{"formula": "InGaZnO4 (R3m) with Ta on 25% of the Ga sites (3.1×10²¹ cm⁻³)", "case": "crystal with Ga and Zn in separate layers, periodic array of neutral dopants, at the undoped r2SCAN lattice, no spin-orbit coupling", "xc": "DFT (r2SCAN)", "remark": "not checked against measurements; dopant states pin the Fermi level, so the carrier count is an estimate", "CBM weight on Ta [%]": 2.2, "spin splitting at the bottom of the conduction band (E_minority − E_majority) [eV]": 0.036}
{"formula": "InGaZnO₄ (R3m) containing 3.1×10²¹ cm⁻³ of Ta_In defects (25% of In sites)", "case": "host crystal with unmixed Ga and Zn layers at its undoped r2SCAN lattice constants, regularly spaced neutral dopants, without spin-orbit effects", "xc": "LAK on r2SCAN geometries", "remark": "not checked against measurements", "CBM weight on Ta [%]": 6.8, "spin splitting at the bottom of the conduction band (E_minority − E_majority) [eV]": 0.118}